Computed values

Calculations on Li3InP2 [I-42d] with a fit to the RPA's screening (on r2SCAN's bands) yield a range-separation parameter of 1.16 Å⁻¹.
With a fit to the RPA's screening (on r2SCAN's bands), we obtain for AlPO4 [P21] a range-separation parameter of 1.32 Å⁻¹.
With a fit to the RPA's screening (on r2SCAN's bands), we obtain for half-Heusler LiCdP [F-43m] a range-separation parameter of 1.21 Å⁻¹.
Calculations on AgHgTe2Tl [Pnma] with a fit to the RPA's screening (on r2SCAN's bands) yield a range-separation parameter of 1.18 Å⁻¹.
With a fit to the RPA's screening (on r2SCAN's bands), we obtain for CdTe (cadmium telluride) [Im-3] a range-separation parameter of 0.71 Å⁻¹.
Calculations on As4Ga2MgSi [I-42m] with a fit to the RPA's screening (on r2SCAN's bands) yield a range-separation parameter of 1.18 Å⁻¹.
With a fit to the RPA's screening (on r2SCAN's bands), we obtain for InNaS2 [R-3m] a range-separation parameter of 1.24 Å⁻¹.
Calculations on NbO2F (niobium dioxyfluoride) [Cc] with a fit to the RPA's screening (on r2SCAN's bands) yield a range-separation parameter of 1.27 Å⁻¹.
Calculations on SiN2 [Pa-3] with a fit to the RPA's screening (on r2SCAN's bands) yield a range-separation parameter of 1.60 Å⁻¹.
Calculations on As3O12Rb3Y2 [C2/c] with a fit to the RPA's screening (on r2SCAN's bands) yield a range-separation parameter of 1.36 Å⁻¹.
Calculations on MgCN2 (magnesium cyanamide) [I-42d] with a fit to the RPA's screening (on r2SCAN's bands) yield a range-separation parameter of 1.31 Å⁻¹.
Calculations on GeO2 (germanium dioxide) [C2/m] with a fit to the RPA's screening (on r2SCAN's bands) yield a range-separation parameter of 1.35 Å⁻¹.
Calculations on MgSe (magnesium selenide) [Fm-3m] with a fit to the RPA's screening (on r2SCAN's bands) yield a range-separation parameter of 1.11 Å⁻¹.
Calculations on Mg2Ge2O4(O2) [C2] with a fit to the RPA's screening (on r2SCAN's bands) yield a range-separation parameter of 1.32 Å⁻¹.